DFT results

Crystal & Case & Functional & Remark & Result \\
\hline
amorphous SiO2 with 4.1 Si-CH3 per nm² & recoil ejection of O from the surface, kick along the outward normal to the O atom, which has 2 O-Si bonds to the surface and lies 1.86 Å below the highest atom, 1.45 nm² cell at 0 K & r2SCAN molecular dynamics & not checked against measurements; a learned potential made the glass & outward kinetic energy of escaped oxygen (estimated, 10.5 eV recoil) 0.32 eV; outward kinetic energy of escaped oxygen (estimated, 13.03 eV recoil) 3.19 eV \\
initially bare TiN(100), then modified (N replaced by O: 2.8 per nm²) & recoil ejection of O from the surface, kick along the outward normal to the O atom, which has 5 O-Ti bonds to the surface and lies 0.14 Å below the highest atom, 0.71 nm² cell at 0 K & r2SCAN molecular dynamics & not checked against measurements & outward kinetic energy of escaped oxygen (estimated, 9.485 eV recoil) 0.52 eV; outward kinetic energy of escaped oxygen (estimated, 11.62 eV recoil) 2.75 eV \\
bare monoclinic ZrO2(-111) & recoil ejection of O from the surface, kick along the outward normal to the O atom, which has 3 O-Zr bonds to the surface and lies 0.45 Å below the highest atom, 1.33 nm² cell at 0 K & r2SCAN molecular dynamics & not checked against measurements & outward kinetic energy of escaped oxygen (estimated, 10.53 eV recoil) 0.38 eV; outward kinetic energy of escaped oxygen (estimated, 13.45 eV recoil) 3.51 eV \\
initially bare Ru(0001), then modified (added O: 4.0 per nm²) & recoil ejection of O from the surface, kick along the outward normal to the O atom, which has 3 O-Ru bonds to the surface and is outermost, 0.76 nm² cell at 0 K & r2SCAN molecular dynamics & not checked against measurements & outward kinetic energy of escaped oxygen (estimated, 6.472 eV recoil) 0.19 eV; outward kinetic energy of escaped oxygen (estimated, 8.888 eV recoil) 2.65 eV \\
W(110), with half a layer of O in threefold hollows (2×1) & recoil ejection of O from the surface, outermost O atom with 3 O-W bonds to the surface, recoil along the outward surface normal, 1.13 nm² cell, 0 K & r2SCAN molecular dynamics & not checked against measurements & outward kinetic energy of escaped oxygen (estimated, 7.778 eV recoil) 0.23 eV; outward kinetic energy of escaped oxygen (estimated, 10.64 eV recoil) 3.14 eV \\